Simulation summary

Calculations on the band of the Si-Si stretch of SiH2 bonded to Cl and Si (mixed with the motion of the slab's own bonds; one mode per cell) at the reacting site after the step SiH3Cl(g) → SiH2Cl* + H* (at the two atoms of one dimer (bare Si and bare Si)) on bare silicon (001) surface with a 2×1 reconstruction (2.4 nm² per periodic cell) with DFT-PBEsol (remark: not checked against measurements; the product may have lower forms) yield an absolute IR intensity A per cell (E-field perpendicular to the surface) of 0.1 km/mol.